Simulation summary

According to PBEsol+DMFT, Ru5CoAl4 intermetallic [#123] has a maximum PM-phase persistent d-shell moment of 0.951 Bohr magnetons, a highest instantaneous on-site magnetic moment of the d electrons of 1.710 Bohr magnetons and a quasi-particle mass in units of the bare band mass of 1.629. At the r2SCAN meta-GGA level, Mg3MoN4 [Pmn21] (+1.5% biaxial strain in the (010) plane) shows a conduction-band effective mass of 2.39 m_e. According to HSE06 hybrid DFT, TaPt2Al2Ge [I4/mmm] (remark: without LO-TO splitting) has a highest optical phonon frequency at Γ of 331 cm-1. According to DFT-LDA, NaIn2Cl3 [Immm] has a conduction-band effective mass of 0.37 m_e.